otherwise bromine-terminated Si(001) 2x1 surface, reaction SiHCl3(g) → SiHCl2* + Cl* (dissociative adsorption) at the two atoms of one dimer (bare Si and bare Si), 2.36 nm² cell
functional: r2SCAN+rVV10
R(Si-Si) in the transition-state geometry, new bond: 2.93 Å
d(Cl–Si) at the TS (bond formed): 2.25 Å
transition-state interatomic distance of the Si–Cl bond broken in the reaction: 2.26 Å
lower bound on the imaginary mode frequency at the first-order saddle point: 82 cm-1